Simulation summary

- MoSi$_2$ (moly disilicide) (#139), brittle cleavage along a (001) sheet of Pd solutes occupying Mo lattice sites, C11b structure, 2.44 Pd per nm² or 1 per 4 primitive cells of the plane, charge-neutral cell, cleaved between atomic planes 1.33 Å apart, Si-terminated on both sides, Pd at the relaxed surface after cleavage: r²SCAN (remark: may depend on the slab's thickness) work function (of the face with Pd) 4.96 eV
- Co (cobalt metal) (#225), (331) surface, miscut from (111), without reconstruction: RPBE on rescaled PBEsol geometries (remark: not checked against measurements) work function 4.30 eV; vs lab value: Co (fcc, Fm-3m): work function 5 eV
- IrAl$_3$ (#194), (0001) surface, Na$_3$As-structured 15.5 Å slab with Al at both surfaces, split between planes 1.24 Å apart, relaxed in a 1×1 cell: r²SCAN (remark: r2SCAN probably overstates the clean faces' magnetism; may depend on the slab's thickness) work function 3.86 eV
- Cu (copper) (#225), brittle cleavage along a (111) sheet of In solutes occupying Cu lattice sites, In at the cleaved surface after relaxation, In areal density 9.04 nm⁻², i.e. 1 per 2 in-plane primitive cells, uncharged cell, interlayer spacing 2.06 Å at the cut: r²SCAN work function (of the face with In) 4.01 eV
- Ir (iridium) (#225), triangular Ir island of 6 atoms on the (111) surface, 6×6 cell, unreconstructed, 1 ML high in bulk stacking, all edges B steps (triangular microfacets): GGA-PBEsol work function 5.21 eV
- Pt$_2$Si (diplatinum silicide) (#139), (110) surface, 16.7 Å slab model cleaved between layers separated by 1.39 Å to expose platinum and silicon on opposite faces, atomic positions optimized in the 1×1 cell: r²SCAN work function (on the side cut with Pt outermost) 5.36 eV, work function (on the side cut with Si outermost) 4.44 eV
- W (wolfram) (#229), (533) surface, miscut from (211), without reconstruction: GGA-PBEsol (remark: not checked against measurements) work function 4.32 eV; vs lab value: W (Im-3m): work function 4.3 eV (single crystal, cold field-emission tip)
- TiN (titanium(III) nitride) (#225), (332) surface, unreconstructed, vicinal to Ti-terminated (111), lowest-energy step-edge termination (PBEsol, midway chemical potentials), least-coordinated atom Ti with 3 neighbours, 0.67 excess N atoms per period relative to bulk and terraces: LDA on rescaled PBEsol geometries (remark: not checked against measurements) work function 4.48 eV; vs lab value: TiN (Fm-3m): work function 4.7 eV
- Cu3Sn (Pmmn), (010) surface, D0a structure, axes b < c < a, 17.1 Å slab, relaxed in the 1×1 cell, cut between atomic planes 2.14 Å apart, with Cu and Sn outermost on both sides: r²SCAN work function 4.62 eV
- WSi2, (5 4 -3) surface, C11b structure, unreconstructed, vicinal to (110): LDA on rescaled PBEsol geometries (remark: not checked against measurements) work function 4.55 eV
- CoSi$_2$ (cobalt disilicide) (#225), brittle cleavage along a (111) sheet of Sb solutes occupying Si lattice sites, CaF2-type structure, Sb areal density 2.05 nm⁻² or 1 per 4 in-plane primitive cells, neutral supercell, cut between layers spaced 1.53 Å, Si outermost on both faces, Sb residing on the relaxed cleaved surface: r²SCAN work function (of the face with Sb) 4.79 eV
- θ-TaN(0001), with a full layer of NH in the places of the next N: r2SCAN+rVV10 (remark: the program warned about an electronic state; an idealized termination) work function 2.90 eV
- ZnS (zinc(II) sulfide) (#186), (0001) surface, wurtzite, 18.8 Å slab relaxed in the 1×1 cell, cleaved between planes 2.34 Å apart, Zn-terminated on one face and S-terminated on the other: r²SCAN (remark: may depend on the slab's thickness) work function (on the side cut with Zn outermost) 2.98 eV, work function (on the side cut with S outermost) 7.49 eV
- Mo (Im-3m), cleavage through a sheet of Se on Mo sites in the (100) plane, 2.52 Se per nm² or 1 per 4 primitive cells of the plane, neutral cell, cut between atomic planes 1.58 Å apart, with Se on the relaxed surface after cleaving: r²SCAN (remark: r2SCAN probably overstates the clean faces' magnetism) work function (of the face with Se) 3.39 eV
- Ti (P63/mmc), triangular 6-atom Ti island on the (0001) surface, unreconstructed, one layer high on the crystal's own sites, 6×6 cell, bounded by A steps (square microfacets): GGA-PBEsol work function 3.95 eV
- Mo/Al(111) surface alloy with 0.25 ML Mo in the top layer: GGA-PBEsol (remark: the added element's arrangement is assumed) work function 4.23 eV